DFT results

Q: What does VASP (PBEsol) give for Ge:Ga ([Ga] = 10^19.8 cm⁻³) grown at 900 °C?
A: The log₁₀ of the free-hole density n$_h$ in cm⁻³ is 19.80, the log₁₀ solid solubility (cm⁻³) is 20.96 and the μ − μ$_{sat}$ is -0.813 eV.

Task: estimate the r2SCAN meta-GGA result for rhombohedral sodium magnesium hydride (R$\bar{3}$c, rhombohedral).
Answer: calculated band gap 4.22 eV

Task: estimate the r2SCAN+rVV10 result for Yb3Si5 (P-62m).
Answer: magnetic moment 0.00 μB per atom

Q: What does r2SCAN+rVV10 give for tetragonal Ba$_2$Pt$_2$SiI$_2$ (I4/mmm, tetragonal)?
A: The atomic volume is 30.9 Å3/atom.

Task: estimate the DFT (PBE) result for the (101) surface of Pd2ZnH2 (I4/mmm).
Answer: work function 5.11 eV

Q: What does r2SCAN meta-GGA give for tetragonal LaCoSi$_3$ (I4mm, tetragonal)?
A: The atomic volume is 16.7 Å3/atom.

Task: estimate the r2SCAN+U ΔSCF estimate result for hexagonal potassium fluorosilicate (P6$_3$mc, hexagonal) (site: K1).
Answer: estimated depth of the Eu²⁺ 5d level below the conduction band minimum 0.66 eV

Q: What does our DFT code (LDA, charged gate) give for H|Si2Ge1|H at −2.8% strain with 8×10¹² holes per cm²?
A: The electric-field-induced band gap shift is -88 meV.

Q: What does DFT (PBE) give for rhombohedral CaLu$_3$O$_2$N$_2$(0001) surface (R$\bar{3}$m, rhombohedral)?
A: The work function is 3.39 eV.

Task: estimate the r2SCAN meta-GGA result for orthorhombic barium imide (Pnma, orthorhombic).
Answer: magnetic moment 0.00 μB per atom

Task: estimate the r2SCAN meta-GGA result for cubic PtSi$_{53}$ (F$\bar{4}$3m, cubic).
Answer: heat of formation 0.00 eV atom⁻¹

Task: estimate the r2SCAN meta-GGA result for monoclinic magnesium perchlorate (P2$_1$/c, monoclinic).
Answer: volumetric mass density 2.62 g/cm^3, decomposition energy ΔE$_d$ (compound minus competing phases) 83 meV/atom and crystal binding energy relative to isolated atoms 2.99 eV atom⁻¹
Experiment gives Mg(ClO4)2 (P21/c) a density of 2.6 g/cm³ (given as specific gravity).